Computed values

| Compound | Symmetry | Theory | Result |
|---|---|---|---|
| ordered Ge0.2Si0.8 | I-4m2 | GFN1-xTB (tight binding) | lowest Γ-point phonon frequency excluding acoustic modes (imaginary reported as negative) 74.08 cm⁻¹ |
| CaAg3Si | I4mm | r2SCAN meta-GGA | density ρ 6.341 g cm⁻³; mean distance to the closest neighbouring atom 2.637 angstrom; a-axis length 4.304 angstrom; lattice constant c 11.08 angstrom; mean first-shell distance ⟨R⟩ for the Ag site 2.505 angstrom |